Computed values

Compound  System  Functional  Remark  ⁴⁷Ti principal hyperfine coupling constant (smallest in magnitude) [MHz]  Intermediate-magnitude principal value of the ⁴⁷Ti hyperfine tensor [MHz]  Largest-magnitude principal value of the ⁴⁷Ti hyperfine tensor [MHz]  a_iso^core(⁴⁷Ti) [MHz]
tetragonal SrTiO₃  Ti-site Cu, charge -1, spin 1, about C1 symmetry, nucleus: Ti with 6 O at 1.87 to 2.04 Å, 3.85 Å from the atom with the most spin, mean of 3 alike  HSE06  hardly checked against measurements for such a metal; some of the distortion may be the host's own  -4.18  -4.23  -6.41  0.31
rutile (TiO₂)  Ti-site W, charge +1, spin 1/2, about D2h symmetry, nucleus: Ti with 6 O at 1.94 to 2.00 Å, 3.6 Å from the atom with the most spin, mean of 4 alike  HSE06  hardly checked against measurements for such a metal  -3.43  -3.54  -5.19  1.16